According to r2SCAN, an O atom (bonded to 2 In and 2 Zn; 1.74 Å from the defect) at interstitial H (charge +1; as a hydroxyl; nearest metals Zn at 2.3 Å, Zn at 2.4 Å, In at 2.5 Å, Zn at 2.5 Å and Zn at 2.6 Å) in In-Zn-O in the amorphous phase (In:Zn at. ratio 1:2) (remark: such values missed their lab check; a learned potential made the glass) has a ¹⁷O QCC (C_Q) of 2.16 MHz and an EFG asymmetry parameter η of 0.23. At the r²SCAN+rVV10 level, HfO2 in the tetragonal P42/nmc phase with 3.12% strontium and 3.12% molybdenum substitution on the cation sublattice (no applied stress, one SQS realization with cell contents Hf30SrMoO64) (remark: not checked against measurements; the tetragonal cell is distorted, and is tetragonal only on average; the cell is held, and may deform if free) shows a one third of the trace of the optical dielectric tensor of 4.78. At the r2SCAN level, wurtzite Al0.67Sc0.33N in which Zn replaces 4.17% of the cations and O replaces 4.17% of the anions (zero external stress, single Al30Sc16Zn2N46O2 SQS cell, concerted ferroelectric switching via layered hexagonal geometry) shows a c-axis spontaneous polarization, half the polarization change on switching of 106.3 μC/cm². At the r2SCAN level, Ga diffusing by the vacancy mechanism in vanadium nitride (VN) (No. 187) (at a V lattice site with a paired V vacancy, rich limits bounded by the pure elements or by spontaneously forming vacancies, no competing compounds included) (remark: this method missed its lab check; a structure wasn't relaxed in its final electronic state; diffusion in real samples may be far faster) shows a diffusion activation energy at the equilibrium vacancy concentration under V-rich conditions of 6.57 eV and a diffusion activation energy at the equilibrium vacancy concentration under N-rich conditions of 3.86 eV. At the r²SCAN+rVV10 level, the band of the O-H stretch of hydrogen-bonded OH bonded to Al and In (one mode per cell) at the reacting site after the step O-AlCl2* + H2O → O-AlCl(OH)* + HCl (earlier: AlCl3 monomer binds at O-H and loses Cl as HCl) on amorphous InGaZnO4 with a surface OH density of 6.9 nm⁻² (1.2 nm² surface cell) (remark: such values missed their lab check in r2SCAN+rVV10; one small patch, and a learned potential made the glass; noisy force constants; the product may have lower forms) shows a harm. freq. of 3307 cm-1 and a harmonic vibrational frequency upon H-to-D isotopic substitution of 2409 cm-1. At the optB88-vdW//rev-vdW-DF2 level, the surface reaction SiH3CH3* → SiH2CH3* + H* on silicon-terminated NiSi2(111) precovered with 7.8 CO/nm² (supercell area of 1.15 nm²) (remark: the same calculation in rev-vdW-DF2 missed its lab check on clean surfaces' barriers; the layer has a lower arrangement that the search missed; the surface itself rearranges; the layer is metastable; it binds differently on the clean surface) shows a transition-state energy relative to that on the clean surface, both referenced to the gas phase of -0.44 eV. According to LAK on r²SCAN geometries, an O atom (bonded to 1 In and 3 Zn; 3.45 Å from the defect) at interstitial H (charge -1; as a hydroxyl; nearest metals Zn at 2.5 Å, In at 2.8 Å, In at 3.0 Å, In at 3.1 Å and Zn at 3.2 Å) in amorphous In-Ga-Zn-O (In:Ga:Zn = 2:1:2) (remark: such values missed their lab check; a learned potential made the glass; metals trap two of the electrons, and in HSE06 such forms are almost never as stable as charge +1) has a ¹⁷O QCC (C_Q) of 2.76 MHz. According to PBEsol, the band of the antisymmetric C-H stretch of CH2 bonded to C and O (mixed with the antisymmetric C-H stretch of CH3 bonded to C; one mode per cell) at the reacting site after the step O-H* + SiMe3(OEt) → O-SiMe2(OEt)* + CH4 on amorphous SiO2 with a surface OH density of 4.1 nm⁻² (1.5 nm² surface cell) (remark: one small patch, and a learned potential made the glass; the product may have lower forms) has an average interatomic distance in the bonds that stretch of 1.105 Å.